Within PBE, the (101) surface of Ir2ZnB2 (I4/mmm) (11.6 Å film) is found to have a mean distance to the nearest neighbour of 2.209 Å, a distance between the film's outermost nuclei of 10.85 Å and a shortest distance between two atoms of 2.054 Å. A 2D sheet of orthorhombic ordered Sn0.5Ge0.5S (Pmc21, No. 26) (1L nanosheet) was studied in rev-vdW-DF2, where its mean distance to the nearest neighbour equals 2.481 Å, its height between the outermost atoms equals 2.795 Å, its lattice constant a equals 3.857 Å and its lattice constant b equals 4.291 Å. The (001) face of monoclinic Hf2N2O (C2/c, No. 15) (4.8 Å thin film) was studied in r2SCAN, where its mean distance to the nearest neighbour equals 1.978 Å, its distance between the film's outermost nuclei equals 3.563 Å and its shortest distance between two atoms equals 1.939 Å. The (010) face of orthorhombic Cd2S2SeZn (Imm2, No. 44) (12.2 Å thin film) was studied in PBEsol, where its mean distance to the nearest neighbour equals 2.394 Å, its distance between the film's outermost nuclei equals 10.28 Å and its shortest distance between two atoms equals 2.290 Å.